First-principles data

InGaV₂O₈ (space group C2/m) was studied in DFT (PBEsol), where its static relative permittivity equals 10.1.

Within DFT (PBEsol), Ca2Co3Ag (space group R-3m) is found to have an elastic tensor component C13 of 55.26 GPa, an elastic tensor component C33 of 141.7 GPa, an elastic tensor component C44 of 41.12 GPa, a highest spin magnetic moment among all atomic sites of 1.376 μB, a Hill-averaged Poisson ratio of 0.301 and a polycrystalline longitudinal elastic wave velocity vl of 4.898 km s⁻¹.

K₅H₄F (space group Immm) was studied in r2SCAN meta-GGA, where its density equals 1.680 g/cm³, its average nearest-neighbour interatomic distance equals 2.751 Å, its a equals 3.937 Å, its unit-cell parameter b equals 5.562 Å, its unit-cell edge length c equals 19.73 Å and its mean F-site bond distance (CN = 6) equals 2.727 Å.

Si3N2O3 (space group Cmcm) was studied in HSE06 hybrid DFT (remark: doubtful: it relaxed to a cell whose proportions differ from the given one's by over 8%), where its polycrystalline transverse sound velocity equals 5.853 km s⁻¹ and its Debye temperature from elastic constants equals 930.6 K.

Within N12, Ba₂Ag₂S₂Se (space group C2/m) is found to have a bulk elastic modulus of 25 GPa.

Within r2SCAN meta-GGA, AlGa3CO4 (space group Cc) is found to have an average distance from Al to its 4 nearest neighbors of 1.833 Å and an average distance from Ga to its 4 nearest neighbors of 1.907 Å.

Within HSE06 hybrid DFT, Mg₂Pd₃Sb (space group P-3m1) ((0001) in-plane biaxial strain of +1.2%) is found to have an electronic density of states near the Fermi level (within about 0.2 eV) of 0.302 states/eV per atom and a mean in-plane stress σ∥ (positive = tensile) of 2.254 GPa.

PtSnSeS2 (space group C2/m) was studied in r2SCAN meta-GGA (remark: doubtful: it includes the strain energy of another functional's geometry), where its E_form equals -0.43 eV per atom.

orthorhombic chromium monoboride was studied in DFT (PBEsol), where its electronic density of states near the Fermi level (within about 0.2 eV) equals 0.665 states/eV per atom and its mean Fermi speed equals 3.416 10⁵ m/s.

Within PET-OMAD-S (machine-learned potential), Mg₆ZnAl (space group Pm-3) is found to have a G_Hill of 26.57 GPa, a VRH Young's modulus of 65.74 GPa, an elastic tensor component C11 of 91.87 GPa, an elastic tensor component C12 of 16.63 GPa, an elastic tensor component C44 of 20.99 GPa and a Hill-averaged Poisson ratio of 0.237.

Ba3Sn2S7 (space group I4/mmm) was studied in DFT (PBEsol), where its electronic density of states near the Fermi level (within about 0.4 eV) equals 0.304 states/eV per atom, its G_Hill equals 21.49 GPa, its VRH Young's modulus equals 56.86 GPa, its elastic tensor component C11 equals 76.73 GPa, its elastic tensor component C12 equals 47.59 GPa and its elastic tensor component C13 equals 32.22 GPa.

PdBi2 (space group Pa-3) was studied in r2SCAN meta-GGA, where its E_form equals -0.19 eV per atom.

HfZrCu₂ (space group P4mm) (with the lattice vectors of HfZrAg₂) was studied in r2SCAN meta-GGA, where its electronic density of states near the Fermi level (within about 0.2 eV) equals 0.617 states/eV per atom, its mean Fermi speed equals 4.089 10⁵ m/s, its direction-averaged ωp equals 4.168 eV, its ħω_p,ab equals 4.561 eV, its intraband plasma energy for polarisation parallel to the c axis equals 3.242 eV and its direction-averaged ρλ equals 13.07 10⁻¹⁶ Ω m².

Fr₂YInI₆ (space group Fm-3m) was studied in SOGGA11, where its softest optical mode frequency at q = 0 (negative if unstable) equals -54.41 cm-1, its ⟨ε∞⟩ equals 2.869, its long-wavelength index of refraction (isotropic average) equals 1.694 and its ne − no equals 0.000.

YZrAl (space group P4/nmm) was studied in r2SCAN meta-GGA, where its room-temperature resistivity equals 76.4 micro-ohm cm.

LiZrRhSn (space group F-43m) was studied in DFT (PBEsol), where its E_form equals -0.81 eV per atom.

Within revTPSS, In₃SbSe₂ (space group Fmmm) is found to have an electronic density of states near the Fermi level (within about 0.4 eV) of 0.333 states/eV per atom.

Within SevenNet-0 (machine-learned potential), Ba₂LaRuO₆ (space group R-3) ((0001) in-plane biaxial strain of +0.75%) (remark: not the ground state; without LO-TO splitting) is found to have a highest phonon wavenumber at q = 0 (without LO–TO splitting) of 690 cm-1.

Within r2SCAN meta-GGA, TiMo3Si2C6 (space group P3m1) (-0.75% uniaxial strain along [0001]) (remark: without LO-TO splitting) is found to have a highest phonon wavenumber at q = 0 (without LO–TO splitting) of 776 cm-1.

Within SCAN, Nb₂NiSi₂ (space group Immm) is found to have a cell volume per atom of 14.1 Å³/atom.

Rb₃HCl₂ (space group P-3m1) was studied in r2SCAN+rVV10, where its calculated band gap equals 3.75 eV.

BiGa₃Te₆ (space group R3m) was studied in rVV10 (remark: without LO-TO splitting), where its highest phonon wavenumber at q = 0 (without LO–TO splitting) equals 155 cm-1.

Within LDA (VWN), RbScO2 (space group P4/nmm) (at 3 GPa) (remark: doubtful: it includes the strain energy of another functional's geometry) is found to have a ΔH relative to P63/mmc of 93.87 meV/atom.

Within DFT (PBEsol), V₂IrC (space group R3m) (+1% [11-20] uniaxial strain) (remark: without LO-TO splitting) is found to have a highest phonon wavenumber at q = 0 (without LO–TO splitting) of 757 cm-1.